Simulation summary

Crystal  Space group  Case  Functional  Result
Ru7Ta9  Pm-3m  -  r2SCAN  magnetic moment 0.14 Bohr magnetons per atom
LaSSe  P4bm  -  G0W0 with spin-orbit coupling  computed energy gap 0.46 eV
CaO6Pt2Sn  P2/m  (11-1)-oriented surface  r2SCAN  ionisation energy 5.12 eV
Pb2ZrTiO6 (PZT 50/50)  I4mm  -  a fit to the RPA's screening (on r²SCAN's bands)  screening wave vector 1.38 Å⁻¹